First-principles data

H loss from AlH(NH2)⁺ to give Al(NH2)⁺ in the gas phase was studied in ωB97M-V//ωB97X-D3(BJ) (remark: not checked against measurements), where its fragmentation energy at 0 K equals 3.38 eV. the surface reaction CH3N(a) → CH3(a) + N(a) on the Si termination of hexagonal MoSi2(10-11) was studied in optB88-vdW//rev-vdW-DF2 (remark: the same calculation in rev-vdW-DF2 missed its lab check), where its forward barrier Ea,fwd, referenced to the adsorbed reactant equals 2.13 eV. the gas-phase ligand exchange RhCp(CO)2 + AlCl3 → RhCl(CO)2 + AlCpCl2 was studied in ωB97X-D3(BJ), where its r(Rh–C) of the reacting bond in the first reactant equals 2.23 angstrom, its Mayer bond order of the reacting Rh-C bond in the first reactant equals 1.68, its Rh partial charge in the first reactant (Hirshfeld scheme) equals 0.21 e, its length of the reacting Al–Cl bond in the second reactant equals 2.07 angstrom, its MBO of the reacting Al–Cl bond in reactant 2 equals 1.27 and its Hirshfeld atomic charge q(Al) in the second reactant equals 0.54 e. polar orthorhombic (Pca21) HfO2 with Mg on 3.12% of the cation sites and compensating vacancies on 1.56% of the O sites ((111) film at -1% biaxial strain, one quasi-random Hf31MgO63 cell, uniform polarization reversal with the polar and spacer layers swapping roles) was studied in r²SCAN+rVV10, where its mean anion travel with respect to the cation sublattice equals 0.563 angstrom and its Z* of an anion averaged over its travel equals -1.95 e. the reactant complex of the gas-phase insertion MoH2Cp2 + SiCl2 → MoH(SiHCl2)Cp2 (singlet) was studied in PBE0-D3(BJ)//ωB97X-D3(BJ) (remark: not checked against measurements), where its enthalpy relative to the separated reactants at 298 K equals -80.3 kJ mol⁻¹. Within r²SCAN-D4//ωB97X-D3(BJ), the gas-phase dissociative ionization e⁻ + MoCl(NCMe) → MoCl⁺ + MeCN + 2 e⁻ (NCMe: acetonitrile) (remark: not checked against measurements; a ground state's spin is unsure) is found to have a thermodynamic threshold energy at 0 K of 9.84 eV. Within CCSD(T)//ωB97X-D3(BJ), O atom elimination from TiOF upon gas-phase electron capture to leave the TiF⁻ anion (remark: not checked against measurements; some of this molecule's thresholds have a large triples correction) is found to have a thermodynamic threshold energy at 0 K of 5.94 eV. Within r²SCAN+rVV10//rev-vdW-DF2, CH3NC(CH3)NCH2 adsorbed on the Ru (10-15) facet (remark: the same calculation in rev-vdW-DF2 missed its lab check on binding energies) is found to have a Gibbs adsorption energy within the harmonic approximation at 200 °C and 10 Pa of -2.67 eV, a Gibbs adsorption energy within the harmonic approximation at 300 °C and 10 Pa of -2.38 eV and a Gibbs adsorption energy within the harmonic approximation at 400 °C and 10 Pa of -2.08 eV. Cl on S's site beside Cl on S's site in the same plane in free-standing monolayer 2H-WS2 was studied in HSE06 (remark: the spin is unsure; such sites, shapes and spins missed their lab check), where its overall spin moment when the charge is 0 equals 2 μB. A substitutional ruthenium impurity at the zirconium site in tetragonal O2Zr was studied in r²SCAN (remark: this charge state isn't settled), where its Bader charge of the Ru atom in charge state 0 equals 1.90 e. Within HSE06 on r²SCAN geometries, an O atom (bonded to 2 Ga and 2 Zn at 1.86 to 2.08 Å) in amorphous multicomponent oxide with In, Ga and Zn cations in a mole ratio of 3:1:2 (defect-free, quenched sample 2) (remark: such values missed their lab check; a learned potential made the glass) is found to have a ¹⁷O quadrupole coupling constant (C_Q) of -3.43 MHz. gaseous GeF2(OH)2 (name: difluorodihydroxygermane) was studied in ωB97M-V//ωB97X-D3(BJ), where its cation relaxation energy (E_relaxed − E_neutral geometry) equals -1.00 eV. Within r²SCAN, a-Ga-Zn-O with an Ga:Zn atomic ratio of 1:5 (remark: a learned potential made the glass) is found to have a mean Ga–O bond length, d(Ga–O) of 1.863 angstrom, a mean Zn–O bond length, d(Zn–O) of 1.998 angstrom, an average coordination number of Ga of 4.08, an average coordination number of Zn of 4.05 and an average coordination number of O of 3.75. Within HISS, an O vacancy near the interface of HfO2/SiO2 on Si(001) (2.1 Å into the amorphous SiO2 from interface 2, the first interface of SiO2 with HfO2, at a site bonded to 2 Si, Fermi level at the VBM of Si, against O2 molecules) (remark: one site in one model; includes a wider rearrangement of the stack; not converged with the cell's size; not checked against measurements) is found to have an E_form(q = +1) of 5.92 eV. Within r²SCAN, polar orthorhombic (Pca21) HfO2 with Yb on 6.25% of the cation sites and compensating vacancies on 1.56% of the O sites (stress-free, one quasi-random Hf30Yb2O63 cell, uniform polarization reversal through the tetragonal structure) (remark: not checked against measurements; the tetragonal structure is distorted) is found to have a transition-state energy for polarization switching, relative to the initial polar state of 70.2 meV per formula unit, a ΔE between final and initial polarization states, E_final − E_initial, with dopants kept on their original sites of 12.7 meV per formula unit and a spontaneous polarization Ps (half the switched charge along c) of 47.9 μC cm⁻². Within B2GP-PLYP-D3(BJ)//ωB97X-D3(BJ), the gas-phase dissociative electron attachment e⁻ + GeHBr3 → GeHBr2 + Br⁻ (remark: not checked against measurements) is found to have a thermodynamic threshold energy at 0 K of 0.05 eV. the gas-phase dissociative electron attachment e⁻ + MoO(Me-amd) → Mo(Me-amd)⁻ + O (Me-amd: N,N'-dimethylacetamidinato) was studied in r²SCAN-D4//ωB97X-D3(BJ) (remark: not checked against measurements; a ground state's spin is unsure), where its thermodynamic threshold energy at 0 K equals 6.72 eV. The recoil ejection of Si from the surface of bare α-quartz SiO2(0001), closed by siloxane bridges (kick along the outward normal to the Si atom, which has 4 Si-O bonds to the surface and lies 0.63 Å below the highest atom, 1.44 nm² cell at 0 K, one trajectory after a recoil of 26.31 eV) was studied in r²SCAN molecular dynamics, where its net potential-energy increase ΔEp after 4.09 fs equals 2.95 eV, its net potential-energy increase ΔEp after 8.5 fs equals 5.46 eV, its net potential-energy increase ΔEp after 12.36 fs equals 7.53 eV, its net potential-energy increase ΔEp after 17.46 fs equals 11.51 eV, its net potential-energy increase ΔEp after 23.36 fs equals 14.53 eV and its net potential-energy increase ΔEp after 29.18 fs equals 17.00 eV. HNMe2 adsorbed on bare In0.5Ga0.5As(110) (coverage 0.69 per nm², intact) was studied in rev-vdW-DF2//r²SCAN+rVV10 (remark: the same calculation in r2SCAN+rVV10 missed its lab check; the alloy is an ordered stand-in), where its adsorption energy (negative if bound) equals -1.24 eV. Within ωB97M-V with measured sublimation enthalpies, the reaction Ir(acac)3(g) + 45/4 O2(g) → Ir(s) + 9 CO2(g) + 6 CO(g) + 6 H2(g) + 9/2 H2O(g) (acac: acetylacetonate) (remark: this method missed its lab check) is found to have a ΔH_298K for the reaction of -42.27 eV. gaseous TaCl4(NH2) (name: amidotetrachlorotantalum) was studied in ωB97X-D3(BJ), where its shortest center-to-ligand Ta-Cl distance equals 2.287 angstrom, its longest center-to-ligand Ta–Cl distance equals 2.321 angstrom, its Ta-N internuclear distance equals 1.947 angstrom, its θ_min(Cl–Ta–Cl) equals 92 °, its largest Cl–Ta–Cl bond angle equals 171 ° and its minimum bond angle θ(Cl–Ta–N) equals 86 °. Within harmonic transition-state theory on rev-vdW-DF2, the surface reaction MoO2F2(ads) + Si(CH3)3(ads) → MoO2F(ads) + SiF(CH3)3(ads) on Mo(110) (remark: this method missed its lab check on barriers; only an estimate, as no saddle converged; further bonds break past the saddle) is found to have a lg(k_rev/s⁻¹) at 300 °C, site-normalised, unit coverages of 1.0. An O atom (bonded to 3 Ga; 2.71 Å from the defect) at an O vacancy holding two H (charge +2; as one H on metal and a hydroxyl; the missing O was bonded to 3 Ga; nearest metals Ga at 1.8 Å, Ga at 1.9 Å, Ga at 2.2 Å, Ga at 3.4 Å and Ga at 3.7 Å) in amorphous gallium zinc oxide with an atomic Ga:Zn ratio of 5:1 was studied in LAK on r²SCAN geometries (remark: such values missed their lab check; a learned potential made the glass), where its ¹⁷O quadrupole coupling constant (C_Q) equals 5.18 MHz. nitrogen incorporated in place of oxygen in the amorphous Ga2O3 network (at an O site originally bonded to Ga at 1.83 Å, Ga at 1.90 Å, Ga at 1.93 Å, Fermi level at the conduction band minimum, against ½N2 and ½O2) was studied in DD-PBE0 (remark: a learned potential made the glass; not checked against measurements, and a related check on crystals missed; one site in one model), where its E_form, charge state +1 equals 6.87 eV and its E_form, charge state -1 equals 2.70 eV. Within PBEsol ΔSCF on HSE06 geometries, a Si atom (bonded to 4 N at 1.72 to 1.75 Å; 3.4 Å into the amorphous Si3N4 from the interface) in a stack of Si3N4 on (001) silicon (remark: atoms' shifts narrowly missed their lab check; one small model of the interface; the frozen core made Si's shifts 12% too large in test molecules; includes this model's interface dipole) is found to have a Si 2p core-level shift with respect to the mean binding energy in the silicon interior of 2.32 eV, an initial-state contribution to the Si 2p core-level shift relative to the mean line inside the Si of 1.12 eV and a core-hole screening contribution to the Si 2p shift with respect to the average line inside the elemental silicon of 1.20 eV. The reaction O-H* + MoOF4 → O-MoF4(OH)* on wurtzite CoO(0001) with 5.7 bridging OH per nm² (a model of cobalt's native oxide) (1.40 nm² cell, gas at 10 Pa) was studied in transition-state theory on rev-vdW-DF2//r²SCAN+rVV10 (remark: this method missed its lab check on sticking probabilities; a higher saddle may lie on the way; includes a rearrangement of the surface; other bonds change too; this method nearly closes the oxide's gap; with estimated vibrations), where its log10 of the surface reaction rate constant relative to the adsorbed state, k in s⁻¹, T = 250 °C equals 2.5. B2 AuSc (r2SCAN structure) was studied in PBEsol + Boltzmann transport with a constant relaxation time (remark: the same calculation in r2SCAN missed its lab check on Hall coefficients for a constant mean free path; the lattice has imaginary phonons at 295 K in one or more functionals), where its ordinary Hall coefficient for ωcτ ≪ 1 at 295 K (RH < 0 for electrons) equals 0.390 ×10⁻¹⁰ m³/C. Mg in place of one W atom in the top plane of the W(100) surface was studied in rev-vdW-DF2 (remark: this method missed its lab check on pure metals), where its E_sub (Mg replacing W, solid Mg and W as references) equals -1.55 eV and its E_seg (vs. equivalent site 4.6 Å deep, negative when this site is preferred) equals -3.20 eV. the aqueous cleavage of the Si-Si bond of Si(OSiH3)(SiH3)(OH)-SiH3 (a cluster model of silicon with oxygen) by HF (3 further explicit waters, etchant at 1 mol/L, associative path) was studied in LC-ωPBE-D3(BJ)/SMD//B3LYP-D4 (remark: this method missed its lab check), where its Gibbs free energy of the reactant complex relative to the separated reactants at 25 °C equals 18.6 kJ mol⁻¹, its ΔGIM relative to the sum of the isolated reactants (adduct intermediate, T = 25 °C) equals 53.0 kJ mol⁻¹, its Gibbs energy at 25 °C of the second activated complex (Si–Si bond scission and 3 hydrogen transfers) taking the separated reactants as zero equals 90.5 kJ mol⁻¹ and its Gibbs free energy of the product complex relative to the separated reactants at 25 °C equals -102.4 kJ mol⁻¹. Within PBE0-D3(BJ)//ωB97X-D3(BJ), gaseous MoI4 (remark: the singlet is spin-contaminated, so the true gap may be twice this) is found to have a singlet energy relative to the triplet of 33.5 kJ mol⁻¹. Within HSE06 on r²SCAN geometries, an O atom (bonded to 1 In and 3 Zn; 3.75 Å from the defect) at an O vacancy holding two H (charge +2; as one H on metal and a hydroxyl; the missing O was bonded to 1 In and 3 Zn; nearest metals Zn at 2.0 Å, Zn at 2.3 Å, Zn at 2.4 Å, In at 2.4 Å and Zn at 3.2 Å) in amorphous In-Zn oxide (In:Zn = 1:3) (remark: such values missed their lab check; a learned potential made the glass) is found to have a ¹⁷O quadrupole coupling constant (C_Q) of 2.18 MHz. An O atom (bonded to 1 In, 1 Ga and 1 Zn; 3.01 Å from the defect) at an O vacancy (charge 0; the missing O was bonded to 2 Ga and 1 Zn; nearest metals Ga at 1.5 Å, Ga at 1.6 Å, Zn at 2.1 Å, Zn at 3.4 Å and Ga at 3.5 Å) in amorphous In-Ga-Zn oxide (In:Ga:Zn = 1:2:1) was studied in r²SCAN (remark: not checked against measurements; a learned potential made the glass; with the core hole its sign may differ), where its O 1s XPS binding energy shift (initial-state approximation) referenced to the mean of all O sites in the defect-free film equals -0.37 eV and its initial-state contribution to the O 1s binding energy shift, referenced to the same atom with no defect present equals 0.17 eV.